{"formula": "a-InGaZnO4 model prepared by cooling at 3 K/ps", "case": "Zn atom (bonded to 4 O; 3.04 Å from the defect) at interstitial H (charge -1; as H on metal; nearest metals In at 1.9 Å, In at 2.0 Å, Ga at 2.7 Å, Ga at 2.8 Å and Zn at 3.0 Å)", "xc": "r²SCAN", "remark": "such values missed their lab check; a learned potential made the glass; usually not the lowest form at this charge", "C_Q(⁶⁷Zn) [MHz]": -19.0, "η_Q": 0.84}